Calculated properties

Calculations on Zr3Os3BeSi2 in P-62m, hexagonal with r2SCAN meta-GGA yield a ρ_calc of 11.03 g/cm³, an energy relative to the most stable decomposition products of -71 meV atom⁻¹, a cohesion energy of 6.91 eV/atom and a Fermi-level density of states of 0.19 per eV per atom.
Calculations on Ni2PdCl6 in P21/m, monoclinic with GGA-PBE yield a ρ_calc of 3.26 g/cm³, an energy relative to the most stable decomposition products of 64 meV atom⁻¹ and a cohesion energy of 2.99 eV/atom.